First-principles data

compound & theory & remark & TS Hf···N distance (bond cleavage) [Å] & transition-state N–H distance for the bond being formed [Å] & imaginary frequency of the transition state (magnitude, rigid slab) [cm⁻¹] & q$_{Bader}$(ads) at the TS [e] & zero-point energy correction to the forward activation energy [eV] \\
\hline
reaction Hf(N(CH3)2)(NH2)* + H* → Hf(NH2)* + HN(CH3)2* on Hf/N-terminated HfN(100) & rev-vdW-DF2 & the program warned about an electronic state; the saddle is only one stage's, and another may be higher; DFT didn't follow the whole path & 3.78 & 1.03 & 77 & -0.06 & 0.14 \\